rev-vdW-DF2 gives Pd2PtAg (No. 166) a volumetric mass density of 13.79 g/cm³, an energy relative to competing phases of 26 meV/atom and a density of states at the Fermi energy of 1.43 per eV per atom. DFT (r2SCAN) gives Ni2Se (No. 129) a volumetric mass density of 8.40 g/cm³, an energy relative to competing phases of 240 meV/atom, an E_coh of 3.93 eV/atom and a density of states at the Fermi energy of 0.85 per eV per atom. DFT (r2SCAN) predicts that HgCd2S3 (No. 44) has a volumetric mass density of 5.65 g/cm³, an energy relative to competing phases of 15 meV/atom and an E_coh of 2.50 eV/atom. DFT (r2SCAN) gives Pr9Ga4 (No. 87) a volumetric mass density of 6.62 g/cm³, an energy relative to competing phases of 5 meV/atom and a density of states at the Fermi energy of 0.82 per eV per atom. DFT (r2SCAN) gives ZrPd (No. 63) a volumetric mass density of 8.63 g/cm³, an energy relative to competing phases of -20 meV/atom, an E_coh of 5.58 eV/atom and a density of states at the Fermi energy of 0.51 per eV per atom. DFT-PBEsol gives C40 TaGe2 a volumetric mass density of 11.42 g/cm³, an energy relative to competing phases of -73 meV/atom and a density of states at the Fermi energy of 0.41 per eV per atom. Experimentally, it has a density of 11.28 g/cm³ (CrSi2 type, pycnometric). DFT (r2SCAN) predicts that Ba2Hf7O16 (R-3) has a volumetric mass density of 9.14 g/cm³, an energy relative to competing phases of 46 meV/atom and an E_coh of 7.46 eV/atom. DFT (r2SCAN) predicts that Tb2MgS4 (No. 122) has a volumetric mass density of 5.43 g/cm³ and an energy relative to competing phases of 83 meV/atom. As measured, Tb2MgS4 (MnY2S4 type) has a density of 5.15 g/cm³ (X-ray). r²SCAN+rVV10 gives Er3AlC3 (No. 51) a volumetric mass density of 7.87 g/cm³, an energy relative to competing phases of 8 meV/atom and a density of states at the Fermi energy of 0.27 per eV per atom. DFT (r2SCAN) predicts that TiS (No. 187) has a volumetric mass density of 4.45 g/cm³, an energy relative to competing phases of -124 meV/atom and a density of states at the Fermi energy of 0.146 per eV per atom. When TiS (rhombohedral, high temperature form) is measured, the density is 4.5 g/cm³. r²SCAN+rVV10 gives Pd3S (No. 63) a volumetric mass density of 9.41 g/cm³, an energy relative to competing phases of 1 meV/atom, an E_coh of 4.36 eV/atom and a density of states at the Fermi energy of 0.25 per eV per atom. In experiments on Pd3S (orthorhombic high-temperature phase, Ama2), the density is 9.58 g/cm³ (quenched, direct density measurement). DFT (r2SCAN) predicts that Bi6IrO12 (R-3) has a volumetric mass density of 9.44 g/cm³, an energy relative to competing phases of 17 meV/atom and an E_coh of 4.07 eV/atom. DFT (r2SCAN) predicts that RbK2TbV2O8 (No. 164) has a volumetric mass density of 3.92 g/cm³ and an energy relative to competing phases of -3 meV/atom. DFT (r2SCAN) predicts that LiFeAs (No. 129) has a volumetric mass density of 4.84 g/cm³, an energy relative to competing phases of -11 meV/atom, an E_coh of 3.53 eV/atom and a density of states at the Fermi energy of 0.08 per eV per atom. r²SCAN+rVV10 predicts that BeCdSn2As4 (No. 121) has a volumetric mass density of 5.53 g/cm³, an energy relative to competing phases of 10 meV/atom and an E_coh of 3.26 eV/atom. DFT (r2SCAN) predicts that Ca3Co4Ge4 (No. 217) has a volumetric mass density of 5.56 g/cm³, an energy relative to competing phases of 19 meV/atom, an E_coh of 4.13 eV/atom and a density of states at the Fermi energy of 0.49 per eV per atom.